Calculated properties

When Mo substituting for Al in delafossite AgAlO2 (space group R-3m) (1 in 7) is calculated with PBEsol, the substitution energy E_sub is 4.80 eV.
We ran LDA on As substituting for O (site 1 of 4) in Zn2SiO4-V (space group Imma) (1 in 16) (remark: doubtful: it includes the strain energy of another functional's geometry) and found that its substitution energy E_sub is 8.09 eV.
When Te incorporated on the Al sublattice (TeAl) in CaTi2O4-type MgAl2O4 (1 in 12) is calculated with r²SCAN, the substitution energy E_sub is 10.54 eV.
When Y incorporated on the Zr sublattice (YZr) (15-fold site) in monoclinic Zr3Pd2Zn7 (space group #12) (1 in 9) is calculated with r²SCAN, the substitution energy E_sub is -0.05 eV.
When Cl incorporated on the F sublattice (ClF) (site 1 of 3) in a sheet of In3SeF7 (1 in 21) is calculated with PBEsol, the substitution energy E_sub is 1.39 eV.
We ran r²SCAN+SOC on Cd incorporated on the In sublattice (CdIn) (site 1 of 2) in tetragonal PtPd12In3 (space group #123) (1 in 6) (remark: doubtful: it includes the strain energy of another functional's geometry) and found that its substitution energy E_sub is 0.79 eV.
We ran PET-OMat-S (machine-learned potential) on Ga incorporated on the Mg sublattice (GaMg) (site 4 of 4) in monoclinic ordered MgSe0.5Te0.5 (space group #8) (1 in 16) and found that its substitution energy E_sub is 2.14 eV.
When Cr incorporated on the Nb sublattice (CrNb) in hexagonal NbAu2 (space group #191) (1 in 9) is calculated with r²SCAN (remark: doubtful), the substitution energy E_sub is 0.93 eV.